First-principles data

Compound; Functional; Result
+1% strained Ni/Ni/Co(0001) slab with adsorbed O atoms; the mean of r2SCAN and BEEF-vdW; "O adsorption energy at 1/4 ML -2.50 eV; energy of swapping the top two layers under oxygen 0.00 eV/atom"
vacancy-containing (11-21) grain boundary in ruthenium (expanded site and compressed site both vacant); DFT (r2SCAN); "excess volume 0.0559 Å; specific resistance 0.41 fΩ m²"
adsorbed oxygen on a single-layer Re skin on W(110) (slab strained by -3%); BEEF-vdW (VASP, free layers: 3, k points: 12, layers: 6); "O adsorption energy at 1/4 ML -3.12 eV; O adsorption energy from 1/4 to 1/2 ML -2.93 eV"
Si hopping along Si⁰-Si²⁺-O at a Si(001)/SiO2 interface, model A (entry 20: Si-Si 2.36 Å, Si-O-Si 139°); HSE06 (VASP, on relaxed structures, arrangements: 3); formation energy relative to the atom in crystalline Si 4.15 eV
O2 on Nb(110), bare; BEEF-vdW (Quantum ESPRESSO, free layers: 2, k points: 12, layers: 4); "O2 dissociation barrier 0.00 eV; O2 dissociative adsorption energy -9.37 eV; work function before O2 arrives 4.69 eV"
a (10-15) grain boundary in Ru with S in hole 2; r2SCAN (our DFT code, on a learned potential's structure, grain ang: 13.5, mesh ang: 32, relaxed ang: 10); segregation energy per defect -1.93 eV
Ga for Ge in the film (site 15, with 6 Ti, 1 Ge and 1 Si as neighbours) at a contact of amorphous Ti0.50(Si,Ge)0.50 on Si0.5Ge0.5, wide sample 3; DFT (r2SCAN); "volume added by the dopant -0.799 Å³; energy left once the dopant is taken out 0.0011 eV; volume change left once the dopant is taken out, in size 0.070 Å³"
a-Ti0.62Si0.38/Si contact sample 2 with C at interstitial site 1 of the amorphous film (3-fold coordinated by titanium); DFT (r2SCAN); "volume added by the dopant 7.61 Å³; energy left once the dopant is taken out 0.00041 eV; volume change left once the dopant is taken out, in size 0.079 Å³"